Simulation summary

Compound, Functional, Remark, Result
"P63mc ZnS(0001)A [4H polytype] on F-43m AlP(111)B, fit 2", r2SCAN+rVV10 with HSE06 band edges, -, valence band discontinuity ΔE_v (positive if higher in ZnS) -0.167 eV; conduction band discontinuity ΔE_c (positive if higher in ZnS) 1.01 eV
Fddd RuGa2(001) on Pnma BaH2(001), r2SCAN+rVV10 with HSE06 band edges, -, valence band discontinuity ΔE_v (positive if higher in RuGa2) 2.78 eV; conduction band discontinuity ΔE_c (positive if higher in RuGa2) -0.515 eV
"WSe2(0001) [P6_3/mmc] on top of MgAl2C2(10-11) [P-3m1], fit 3", r2SCAN+rVV10 with HSE06 band edges, -, valence band discontinuity ΔE_v (positive if higher in WSe2) -0.770 eV; conduction band discontinuity ΔE_c (positive if higher in WSe2) -1.88 eV
Ba2ZnN2(101) [I4/mmm] on top of Pr2O2Te(101) [I4/mmm], r2SCAN+rVV10 with HSE06 band edges, 4f levels left out, valence band discontinuity ΔE_v (positive if higher in Ba2ZnN2) 0.175 eV; conduction band discontinuity ΔE_c (positive if higher in Ba2ZnN2) -0.888 eV
AgAlSe2(101) [I-42d] on top of AlInAs2(100) [P-4m2] [zincblende (110)], r2SCAN+rVV10 with HSE06 band edges, -, valence band discontinuity ΔE_v (positive if higher in AgAlSe2) -0.659 eV; conduction band discontinuity ΔE_c (positive if higher in AgAlSe2) 0.256 eV
P4/nmm WO3(001) on Pnma Ba3GeO(010), r2SCAN+rVV10 with HSE06 band edges, -, valence band discontinuity ΔE_v (positive if higher in WO3) -2.70 eV; conduction band discontinuity ΔE_c (positive if higher in WO3) -1.62 eV
MgSc2S4(110) [Fd-3m] on top of Ca2Ge(011) [Pnma], r2SCAN+rVV10 with HSE06 band edges, -, valence band discontinuity ΔE_v (positive if higher in MgSc2S4) -2.74 eV; conduction band discontinuity ΔE_c (positive if higher in MgSc2S4) -0.828 eV
CdZnTe2(001) [P-4m2] [zincblende (100)] on top of NaCl(100) [Fm-3m], r2SCAN+rVV10 with HSE06 band edges, -, valence band discontinuity ΔE_v (positive if higher in CdZnTe2) 3.44 eV; conduction band discontinuity ΔE_c (positive if higher in CdZnTe2) -1.71 eV
R3m GeTe(11-20) on P21/m ZrS3(001), r2SCAN+rVV10 with HSE06 band edges, -, valence band discontinuity ΔE_v (positive if higher in GeTe) 1.84 eV; conduction band discontinuity ΔE_c (positive if higher in GeTe) 0.580 eV
Pa-3 ZnSe2(100) on P42/mnm NiF2(110), r2SCAN+rVV10 with HSE06 band edges, -, valence band discontinuity ΔE_v (positive if higher in ZnSe2) 2.83 eV; conduction band discontinuity ΔE_c (positive if higher in ZnSe2) -1.51 eV
RbSmS2(10-14) [R-3m] on top of CdCN2(01-12) [R-3m], r2SCAN+rVV10 with HSE06 band edges, 4f levels left out, valence band discontinuity ΔE_v (positive if higher in RbSmS2) 0.301 eV; conduction band discontinuity ΔE_c (positive if higher in RbSmS2) -0.207 eV
BaI2(001) [Pnma] on top of CuGaSe2(101) [I-42d], r2SCAN+rVV10 with HSE06 band edges, -, valence band discontinuity ΔE_v (positive if higher in BaI2) -1.14 eV; conduction band discontinuity ΔE_c (positive if higher in BaI2) 1.39 eV